Simulation summary

indium zinc oxide (amorphous, 2 In per 1 Zn), O atom (bonded to 2 In and 1 Zn; 3.08 Å from the defect) at an O vacancy (charge 0; the missing O was bonded to 3 In; nearest metals In at 1.6 Å, In at 2.0 Å, In at 2.3 Å, In at 3.6 Å and In at 3.6 Å) / r2SCAN (remark: not checked against measurements; a learned potential made the glass; it may ionize in a larger cell; with the core hole its sign may differ) / ΔEB(O 1s, initial state) with respect to the pristine-film O average 0.23 eV / O 1s binding energy shift without final-state effects, relative to the same atom in the absence of the defect 0.12 eV
indium gallium oxide (amorphous, 1 In per 5 Ga), O atom (bonded to 4 Ga; 2.81 Å from the defect) at interstitial H (charge -1; as a hydroxyl; nearest metals Ga at 2.4 Å, Ga at 2.4 Å, In at 2.5 Å, In at 2.6 Å and Ga at 3.0 Å) / r2SCAN (remark: not checked against measurements; a learned potential made the glass; metals trap two of the electrons, and in HSE06 such forms are almost never as stable as charge +1; without the cell's charged background, about 0.2 eV higher per unit of positive charge; with the core hole its sign may differ) / ΔEB(O 1s, initial state) with respect to the pristine-film O average -0.31 eV / O 1s binding energy shift without final-state effects, relative to the same atom in the absence of the defect -0.03 eV
InGaZnO4 in the amorphous state, O atom (bonded to 2 In, 1 Ga and 1 Zn; 3.32 Å from the defect) at interstitial H (charge -1; as a hydroxyl; nearest metals Zn at 2.6 Å, Zn at 2.7 Å, In at 2.7 Å, In at 2.9 Å and Zn at 3.4 Å) / r2SCAN (remark: not checked against measurements; a learned potential made the glass; it may ionize in a larger cell; metals trap two of the electrons, and in HSE06 such forms are almost never as stable as charge +1; without the cell's charged background, about 0.2 eV higher per unit of positive charge; with the core hole its sign may differ) / ΔEB(O 1s, initial state) with respect to the pristine-film O average 0.11 eV / O 1s binding energy shift without final-state effects, relative to the same atom in the absence of the defect 0.04 eV
amorphous In-Ga-Zn-O (In:Ga:Zn = 4:2:3), O atom (bonded to 2 In, 1 Ga and 1 Zn; 2.81 Å from the defect) at interstitial H (charge -1; as a hydroxyl; nearest metals Zn at 2.7 Å, Ga at 2.7 Å, Zn at 2.7 Å, In at 2.8 Å and In at 3.0 Å) / r2SCAN (remark: not checked against measurements; a learned potential made the glass; metals trap two of the electrons, and in HSE06 such forms are almost never as stable as charge +1; includes a lasting rearrangement of the glass; without the cell's charged background, about 0.2 eV higher per unit of positive charge; with the core hole its sign may differ) / ΔEB(O 1s, initial state) with respect to the pristine-film O average 0.26 eV / O 1s binding energy shift without final-state effects, relative to the same atom in the absence of the defect 0.02 eV
amorphous In-Ga-Zn-O (In:Ga:Zn = 1:3:2), O atom (bonded to 2 Ga and 1 Zn; 2.69 Å from the defect) at interstitial H (charge -1; as H on metal; nearest metals Ga at 1.5 Å, Zn at 2.5 Å, In at 2.5 Å, Ga at 3.0 Å and Zn at 3.4 Å) / r2SCAN (remark: not checked against measurements; a learned potential made the glass; usually not the lowest form at this charge; without the cell's charged background, about 0.2 eV higher per unit of positive charge; with the core hole its sign may differ) / ΔEB(O 1s, initial state) with respect to the pristine-film O average -0.45 eV / O 1s binding energy shift without final-state effects, relative to the same atom in the absence of the defect -0.23 eV
amorphous In-Ga-Zn-O (In:Ga:Zn = 5:1:3), O atom (bonded to 1 In, 1 Ga and 2 Zn; 2.75 Å from the defect) at interstitial H (charge +1; as a hydroxyl; nearest metals In at 2.3 Å, In at 2.5 Å, In at 2.6 Å, Ga at 2.6 Å and In at 3.2 Å) / r2SCAN (remark: not checked against measurements; a learned potential made the glass; without the cell's charged background, about 0.2 eV higher per unit of positive charge; with the core hole its sign may differ) / ΔEB(O 1s, initial state) with respect to the pristine-film O average 0.32 eV / O 1s binding energy shift without final-state effects, relative to the same atom in the absence of the defect 0.06 eV
amorphous In-Ga-Zn oxide (In:Ga:Zn = 1:2:1), O atom (neighbours Ga at 1.84 Å (which has 4 O), Zn at 1.95 Å (4 O), Ga at 1.98 Å (5 O)), defect-free, quenched sample 4 / r2SCAN (remark: not checked against measurements; a learned potential made the glass) / ΔEB(O 1s, initial state) with respect to the pristine-film O average -0.06 eV
Ga2O3 in the amorphous state, O atom (bonded to 3 Ga; 2.73 Å from the defect) at an O vacancy (charge 0; the missing O was bonded to 3 Ga; nearest metals Ga at 1.6 Å, Ga at 1.6 Å, Ga at 3.0 Å, Ga at 3.1 Å and Ga at 3.8 Å) / r2SCAN (remark: not checked against measurements; a learned potential made the glass; with the core hole its sign may differ) / ΔEB(O 1s, initial state) with respect to the pristine-film O average -0.08 eV / O 1s binding energy shift without final-state effects, relative to the same atom in the absence of the defect 0.01 eV
amorphous In-Ga-Zn-O (In:Ga:Zn = 2:1:1), O atom (neighbours Zn at 1.99 Å (which has 4 O), Zn at 2.02 Å (5 O), Zn at 2.06 Å (4 O), In at 2.22 Å (6 O)), defect-free, quenched sample 6 / r2SCAN (remark: not checked against measurements; a learned potential made the glass) / ΔEB(O 1s, initial state) with respect to the pristine-film O average 0.17 eV
amorphous In-Ga-Zn oxide (In:Ga:Zn = 10:1:1), O atom (bonded to 4 In; 2.69 Å from the defect) at an O vacancy holding two H (charge +2; as one H on metal and a hydroxyl; the missing O was bonded to 4 In; nearest metals In at 2.1 Å, In at 2.2 Å, In at 2.3 Å, In at 2.3 Å and In at 3.4 Å) / r2SCAN (remark: not checked against measurements; a learned potential made the glass; without the cell's charged background, about 0.2 eV higher per unit of positive charge; with the core hole its sign may differ) / ΔEB(O 1s, initial state) with respect to the pristine-film O average 0.08 eV / O 1s binding energy shift without final-state effects, relative to the same atom in the absence of the defect 0.41 eV
amorphous In-Ga-Zn oxide (In:Ga:Zn = 3:1:2), O atom (bonded to 2 In and 1 Ga; 3.05 Å from the defect) at interstitial H (charge -1; as H on metal; nearest metals In at 1.7 Å, In at 3.1 Å, In at 3.3 Å, Ga at 3.6 Å and Zn at 3.7 Å) / r2SCAN (remark: not checked against measurements; a learned potential made the glass; usually not the lowest form at this charge; without the cell's charged background, about 0.2 eV higher per unit of positive charge; with the core hole its sign may differ) / ΔEB(O 1s, initial state) with respect to the pristine-film O average -0.12 eV / O 1s binding energy shift without final-state effects, relative to the same atom in the absence of the defect -0.05 eV
amorphous In-Ga-Zn-O (In:Ga:Zn = 1:1:2), O atom (bonded to 2 In and 1 Ga; 3.53 Å from the defect) at interstitial H (charge -1; as a hydroxyl; nearest metals In at 2.5 Å, In at 2.6 Å, In at 2.8 Å, Zn at 2.8 Å and Ga at 3.0 Å) / r2SCAN (remark: not checked against measurements; a learned potential made the glass; metals trap two of the electrons, and in HSE06 such forms are almost never as stable as charge +1; includes a lasting rearrangement of the glass; without the cell's charged background, about 0.2 eV higher per unit of positive charge; with the core hole its sign may differ) / ΔEB(O 1s, initial state) with respect to the pristine-film O average 0.28 eV / O 1s binding energy shift without final-state effects, relative to the same atom in the absence of the defect 0.17 eV
amorphous In-Ga-Zn-O (In:Ga:Zn = 2:1:3), O atom (bonded to 2 In and 2 Zn; 3.03 Å from the defect) at interstitial H (charge -1; as H on metal; nearest metals In at 1.8 Å, In at 2.5 Å, In at 2.9 Å, In at 3.2 Å and Zn at 3.3 Å) / r2SCAN (remark: not checked against measurements; a learned potential made the glass; usually not the lowest form at this charge; without the cell's charged background, about 0.2 eV higher per unit of positive charge; with the core hole its sign may differ) / ΔEB(O 1s, initial state) with respect to the pristine-film O average -0.02 eV / O 1s binding energy shift without final-state effects, relative to the same atom in the absence of the defect 0.02 eV
In2O3 in the amorphous state, O atom (bonded to 3 In; to 4 In without the defect; 2.83 Å from the defect) at an O vacancy (charge +2; the missing O was bonded to 4 In; nearest metals In at 2.2 Å, In at 2.3 Å, In at 2.3 Å, In at 2.7 Å and In at 3.6 Å) / r2SCAN (remark: not checked against measurements; a learned potential made the glass; includes a lasting rearrangement of the glass; without the cell's charged background, about 0.2 eV higher per unit of positive charge; with the core hole its sign may differ) / ΔEB(O 1s, initial state) with respect to the pristine-film O average -0.08 eV / O 1s binding energy shift without final-state effects, relative to the same atom in the absence of the defect 0.12 eV
amorphous Ga-Zn oxide (Ga:Zn = 1:2), O atom (bonded to 1 Ga and 2 Zn; 3.52 Å from the defect) at interstitial H (charge +1; as a hydroxyl; nearest metals Zn at 2.5 Å, Zn at 2.7 Å, Zn at 2.8 Å, Ga at 2.8 Å and Ga at 3.1 Å) / r2SCAN (remark: not checked against measurements; a learned potential made the glass; includes a lasting rearrangement of the glass; without the cell's charged background, about 0.2 eV higher per unit of positive charge; with the core hole its sign may differ) / ΔEB(O 1s, initial state) with respect to the pristine-film O average -0.64 eV / O 1s binding energy shift without final-state effects, relative to the same atom in the absence of the defect -0.14 eV